Calculated properties

cubic nickel monoaluminide (NiAl) (Pm-3m, no. 221), B bound to the Al vacancy, B with 8 Ni and 6 Al neighbors, incl. vacancy formation, μ_B from B2H6 with H2 released, μ_Al from pure Al by DFT (r2SCAN) (remark: not checked against measurements) -> solution energy (without zero-point energy) 2.47 eV, solution energy (with zero-point energy) 2.07 eV
low-density amorphous InGaZnO4 (4.75 g/cm³), In atom (with a share of the trapped electrons; neighbours O at 2.19 and 2.44 Å; nearest metal Zn at 3.35 Å; 2.91 Å from the defect) at an O vacancy holding one H (charge -1; as H on metal; the missing O was bonded to 3 In; nearest metals In at 2.0 Å, In at 2.6 Å, In at 2.9 Å, Zn at 3.1 Å and In at 3.6 Å) by HSE06 ΔSCF on r2SCAN geometries (remark: not checked against measurements; a learned potential made the glass; metals trap two of the electrons, and in HSE06 such forms are almost never as stable as charge +1; without the cell's charged background, about 0.2 eV higher per unit of positive charge) -> core-level In 3d binding-energy shift (relative to its element's mean in the defect-free film) 0.11 eV
surface reaction CH2CH* + O* ⟶ C2H2* + OH* on the Ru(0001) slab by harmonic transition-state theory on rev-vdW-DF2 (remark: this method missed its lab check on barriers) -> log10 of the forward rate constant in s⁻¹ (200 °C, per site at unit coverages) -0.2, log10 of the forward rate constant in s⁻¹ (300 °C, per site at unit coverages) 2.2, log10 of the forward rate constant in s⁻¹ (400 °C, per site at unit coverages) 3.8, log10 of the backward rate constant in s⁻¹ (300 °C, per site at unit coverages) 3.2
amorphous Si3N4, surface groups: 4.3 NH2/nm² + 4.3 NH/nm², reaction [C7H5O2]* + Ru(tmm)(CO)3 → [C7H5O2]Ru(tmm)(CO)2* + CO (Ru(tmm)(CO)3 = tricarbonyl(trimethylenemethane)ruthenium) at a full inhibitor layer of benzoic acid (bound by PhCOOH + NH2* → C7H5O2* + NH3; 4.3 per nm²), less one molecule per cell,, in-plane cell area 1.16 nm² by r2SCAN+rVV10 (remark: not checked against measurements; its edge-sharing tetrahedra may be unusually reactive; one patch of a glass that a learned potential made; the slab has a lower form) -> transition-state energy (relative to the separated reactants) 1.34 eV, activation barrier (from the adsorbed state) 1.92 eV, reaction energy (from the separated reactants to the adsorbed products) 1.22 eV, reaction energy (from the separated reactants to the separated products) 1.23 eV
Ir(111) with adsorbed CHCHC by optB88-vdW//rev-vdW-DF2 (remark: the same calculation in rev-vdW-DF2 missed its lab check) -> formation energy (against CH4(g) and H2(g)) 3.06 eV
zinc oxide (ZnO), N substituting for O (NO), charge +1, spin 1, about C1 symmetry, nucleus: N with 4 Zn at 2.01 to 2.25 Å, part of the defect and with the most spin by hybrid DFT (HSE06) (remark: this charge is never the stable one) -> principal ¹⁴N hyperfine value (smallest in size) -19.2 MHz, principal ¹⁴N hyperfine value (middle in size) 31.1 MHz, principal ¹⁴N hyperfine value (largest in size) 34.3 MHz, core-polarization part of the isotropic ¹⁴N hyperfine coupling -35.3 MHz
amorphous In-Ga-Zn oxide (In:Ga:Zn = 1:3:2), O atom (bonded to 3 Ga and 1 Zn at 1.85 to 2.34 Å), defect-free, quenched sample 1 by DFT (r2SCAN) (remark: such values missed their lab check; a learned potential made the glass) -> quadrupole coupling C_Q of ¹⁷O -3.88 MHz, field-gradient asymmetry η 0.54
a 4-atom Au cluster on bare GaAs(110), lowest form found, unreacted with the surface by HSE06+D3(BJ)//r2SCAN+rVV10 (remark: the same calculation in r2SCAN+rVV10 missed its lab check; the flat form isn't level) -> binding energy per atom against isolated adatoms (positive if bound) 0.59 eV, binding energy per atom against free atoms (positive if bound) 2.85 eV, energy to split into adsorbed clusters of 2 and 2 atoms 0.36 eV
Pt replacing one Ni atom at a depth of 0.7 Å in Ni-terminated δ-Ni2Si(100), axes chosen so that b < a < c by rev-vdW-DF2 (remark: this method missed its lab check on pure metals; the clean slab may be magnetic) -> substitution energy (Pt taken from solid Pt, Ni returned to ferromagnetic solid Ni) -0.38 eV
surface reaction H2(ads) + Cl(ads) → HCl(ads) + H(ads) on Si-terminated PtSi(011) (b < a < c setting) by rev-vdW-DF2 (remark: this method missed its lab check) -> activation barrier from the separately adsorbed reactants 1.12 eV
La_i in amorphous AlN, +1 charge state, Fermi level at the middle of the gap, averaged over supercells using the most stable site in each by DFT (r2SCAN) (remark: not checked against measurements; a learned potential made the glass; the glass settled further in some cells) -> solution energy (against bulk La) -0.21 eV, solution energy (against a free La atom) -4.14 eV
W/Ag(100), single adatom at a close-packed step by transition-state theory on r2SCAN+rVV10 (remark: this method missed its lab check on barriers; the adatom is metastable, as it's lower once it enters or rearranges the surface) -> rate per path of hopping along the step's foot (25 °C) 270000 s⁻¹, rate per path of hopping along the step's foot (100 °C) 6.6e+06 s⁻¹, rate per path of hopping along the step's foot (250 °C) 2.5e+08 s⁻¹, rate per path of hopping along the step's foot (400 °C) 1.9e+09 s⁻¹
magnesium oxide (MgO), N substituting for O adjacent to B substituting for Mg (NO–BMg), lowest formation energy configuration for each q by DD-r2SCAN (remark: not checked against measurements) -> transition level above valence band (0/-2) 7.52 eV, pressure coefficient of the transition level's height above the valence band (0/-2) 40 meV/GPa, pressure coefficient of the transition level's depth below the conduction band (0/-2) 25 meV/GPa
4H-silicon carbide, Mg substituting for C (MgC), Wyckoff 2a site, 4-fold coordinated by Si, mean neighbour distance 1.89 Å by hybrid DFT (HSE06) -> distance from the Mg atom to its nearest neighbour, C (charge 0) 2.09 Å, displacement of the Mg atom from the lattice site (charge 0) 1.35 Å
gaseous AlH2(SMe)⁺, doublet, cation of: dihydrido(methanethiolato)aluminium by ωB97X-D3(BJ) -> zero-point energy 1.402 eV, lowest harmonic wavenumber 31 cm-1, highest harmonic wavenumber 3193 cm-1
aqueous cleavage of the Ge-O bond of Ge(OH)3-OSiH3 (a cluster model of SiGe's oxide) by acetic acid, extra explicit waters: 3, etchant: 1 M, mechanism: associative, path: alternative to the lowest found by ωB97M-V/C-PCM//B3LYP-D4 (remark: this method missed its lab check) -> Gibbs energy barrier at 25 °C (largest rise from the reactants or any minimum reached first) 73.5 kJ/mol
orthorhombic Y2CuGe6 (Amm2, no. 38), structure optimized with r2SCAN, axes chosen so that c > a > b by LAK -> ballistic conductance per area (across the (001) plane) 0.222 ×10¹⁵ S/m², ballistic conductance per area (across the (100) plane) 0.325 ×10¹⁵ S/m², ballistic conductance per area (across the (010) plane) 0.342 ×10¹⁵ S/m², ballistic conductance per area (across the (110) plane) 0.301 ×10¹⁵ S/m², ballistic conductance per area (across the (101) plane) 0.323 ×10¹⁵ S/m², ballistic conductance per area (across the (011) plane) 0.339 ×10¹⁵ S/m²
diamond cubic Si (Fd-3m), interstitial Ir, in its lowest form at each charge by DFT (r2SCAN) (remark: the spin is unsure) -> transition level above valence band (+1/0) 0.09 eV, pressure coefficient of the transition level's height above the valence band (+1/0) -12 meV/GPa, pressure coefficient of the transition level's depth below the conduction band (+1/0) -6 meV/GPa [measured: Si (Fd-3m): defect level below the conduction band 0.16 eV (for Ir, donor, interstitial, tentative assignment)]
La,Nb-codoped polar orthorhombic ZrO2 (Pca2₁) with 6.25% La and 6.25% Nb on the cation sites, fully relaxed, single Zr28La2Nb2O64 SQS by r2SCAN+rVV10 (remark: not checked against measurements) -> mean optical permittivity 5.12
orthorhombic CaRh2B2 (Fddd, no. 70), r²SCAN geometry, a < b < c setting by LAK + Boltzmann transport with a constant mean free path (remark: the same calculation in r2SCAN missed its lab check) -> ordinary weak-field Hall coefficient at 295 K (negative if electron-like) (field along a) 21.0 ×10⁻¹⁰ m³/C, ordinary weak-field Hall coefficient at 295 K (negative if electron-like) (field along b) 4.33 ×10⁻¹⁰ m³/C, ordinary weak-field Hall coefficient at 295 K (negative if electron-like) (field along c) -6.54 ×10⁻¹⁰ m³/C, ordinary weak-field Hall coefficient at 295 K (negative if electron-like) (averaged over directions) 6.26 ×10⁻¹⁰ m³/C
RhSi (Pnma) by DFT (r2SCAN) (remark: not checked against measurements) -> Schottky defect formation energy per formula unit (defects far apart) 4.32 eV, antisite pair formation energy (defects far apart) 6.21 eV, Rh Frenkel pair formation energy (defects far apart) 5.47 eV, Si Frenkel pair formation energy (defects far apart) 5.11 eV
zinc selenide (ZnSe), interstitial Ni (Ni_i), dopant-favourable growth limit, μ_Ni − μ_Ni(elemental) = 0 eV by r2SCAN with HSE06 band edges (remark: a lower state may be missing; not checked against measurements) -> formation energy with Fermi level at valence band top (charge +2) 0.34 eV, formation energy with Fermi level at valence band top (charge +1) 0.72 eV, formation energy with Fermi level at valence band top (charge 0) 2.08 eV, formation energy with Fermi level in mid gap 1.94 eV
heavily Bi-doped Si3Ge (P-4m2) with 0.694% substitution on the Si sublattice (2.5×10²⁰ cm⁻³), ordered alloy, periodic array of neutral dopants, site beside 2 Si and 2 Ge, at the undoped r2SCAN lattice, site symmetry mm2, no spin-orbit coupling by DFT (r2SCAN) (remark: the same calculation in HSE06 missed its lab check; another form is close in energy, and other methods may prefer it) -> calculated change in the band gap on doping (between the host-like band edges) -0.009 eV
alpha-quartz SiO2 (P3221), P on Si's site next to interstitial O, charge -1, atom: P with 5 O at 1.58 to 1.69 Å and 1 Si at 2.61 Å, part of the defect by r2SCAN ΔSCF (remark: such values missed their lab check, which had only other elements) -> core-level P 2p binding-energy shift (relative to P on Si's site at charge +1) -3.41 eV, initial-state part of the P 2p shift (relative to P on Si's site at charge +1) -3.07 eV, final-state (screening) part of the P 2p shift (relative to P on Si's site at charge +1) -0.34 eV